crystal	space group	case	functional	remark	surface energy [J/m²]	measured
CoCu	C2/m	(100) surface, 14.4 Å slab	PBE	-	1.64	-
PbSnSSe	R3m	(11-20) surface, 6.3 Å film	PBEsol	-	0.47	-
bcc In	-	(111) surface, 15.1 Å slab	r2SCAN	doubtful	0.29	In (I4/mmm): mean surface energy 0.63 J/m² (generally measured just below melting point)
SrCaPCl	P4/mmm	(110) surface, 9.1 Å slab	rSCAN	doubtful: it includes the strain energy of another functional's geometry	0.33	-
Sc5InN6	Cmmm	(010) surface, 20.5 Å slab	MACE-MPA-0 (machine-learned potential)	-	1.39	-
NbV	Cmmm	(100) surface, 9.6 Å slab	rVV10	doubtful: it includes the strain energy of another functional's geometry	2.52	-
ordered BaGe0.5Si0.5	Amm2	(010) surface, 5.0 Å slab	AM05	doubtful: it includes the strain energy of another functional's geometry	0.84	-
sphalerite-type CdSe	-	(110) surface, 4.4 Å slab	PBEsol	doubtful: it includes the strain energy of another functional's geometry	0.28	-